DFT results

According to r2SCAN on HSE06 geometries, interstitial O in wurtzite GaN (P63mc) (charge -1, spin 1/2, about Cs symmetry, nucleus: Ga with 4 N at 1.94 to 2.01 Å and 1 O at 2.11 Å, 1.94 Å from the atom with the most spin, mean of 2 alike) (remark: this charge is never the stable one) has a ⁶⁹Ga quadrupole coupling constant of -20.7 MHz and a net unpaired spin inside the atomic Voronoi polyhedron of -0.006 electrons.

At the rev-vdW-DF2 level, Ti(C2H5)Br3(a) → Ti(C2H4)Br3(a) + H(a) on the Al-terminated (110) face of Al3Ti (remark: this method puts whole depositions too far uphill) shows an energy change of the surface reaction, each species adsorbed on its own of 0.36 eV.

At the transition-state theory on HSE06-D3(BJ)//r2SCAN+rVV10 level, the reaction O-H* + HfCp(OMe)3 → O-Hf(OMe)3* + CpH (HfCp(OMe)3 = (cyclopentadienyl)trimethoxohafnium) on non-crystalline SiO2 with 4.1 surface OH groups per square nanometer (1.45 nm² surface unit cell, gas-phase pressure of 10 Pa) (remark: r2SCAN+rVV10 missed its lab check on sticking probabilities; one patch of a glass that a learned potential made; the adsorbed and transition states count from slightly different forms of the surface; the reference surface relaxed to a lower form; the slab has a lower form; with estimated vibrations) shows a log10 k_fwd (k_fwd in s⁻¹, adsorbed reactant) at 250 °C of 0.1.

At the r2SCAN level, the (F(O)–V(Zr)) defect complex in monoclinic ZrO2 (energetically preferred configuration in each charge state) (remark: not checked against measurements) shows a ΔV_rel (q = -3, EF = EV) of 8.6 Å³, a relaxation volume at charge -3, Fermi level at the bottom of the conduction band of 8.2 Å³, a slope of defect formation energy vs. (001) biaxial tensile strain, charge state -3, Fermi level at VBM of -166 meV/% and a formation energy change per unit tensile strain under [100] uniaxial stress, q = -3, EF at the valence band maximum of -150 meV/%.

According to r2SCAN+rVV10, antipolar orthorhombic (Pbca) ZrO2 with Sc on 12.5% of the cation sites and compensating vacancies on 3.12% of the O sites (stress-free, one quasi-random Zr28Sc4O62 cell) (remark: not checked against measurements; the polar phase is strongly distorted) has an energy referenced to the polar Pca21 structure of -1.8 meV per formula unit.

According to LAK on r2SCAN geometries, an O atom (bonded to 3 In; 3.84 Å from the defect) at interstitial H (charge +1; as a hydroxyl; nearest metals Ga at 2.6 Å, In at 2.8 Å, Ga at 2.9 Å, Zn at 3.0 Å and Zn at 3.4 Å) in amorphous InGaZnO4 of low density (4.75 g/cm³) (remark: such values missed their lab check; a learned potential made the glass) has a ¹⁷O quadrupole coupling constant (C_Q) of 4.87 MHz.

According to optB88-vdW//rev-vdW-DF2, an HEtCp molecule adsorbed on the (10-11) surface of ruthenium (EtCpH: 1-ethylcyclopentadiene) (remark: the same calculation in rev-vdW-DF2 missed its lab check on binding energies) has an adsorption Gibbs free energy ΔG_ads(T, p) at T = 200 °C and p = 10 Pa, harmonic approximation of -1.27 eV, an adsorption Gibbs free energy ΔG_ads(T, p) at T = 300 °C and p = 10 Pa, harmonic approximation of -0.96 eV and an adsorption Gibbs free energy ΔG_ads(T, p) at T = 400 °C and p = 10 Pa, harmonic approximation of -0.66 eV.

At the ωB97M-V//PBE0-D3(BJ) level, the gas-phase reaction GaMe2(OEt) → GaMe2(OH) + C2H4 (remark: not checked against measurements) shows a 298 K reaction enthalpy of 53.5 kJ/mol, a Gibbs free energy of reaction at 298 K and 1 bar of 7 kJ/mol, a Gibbs free energy of reaction at 500 K and 1 bar of -27 kJ/mol and a Gibbs free energy of reaction at 700 K and 1 bar of -61 kJ/mol.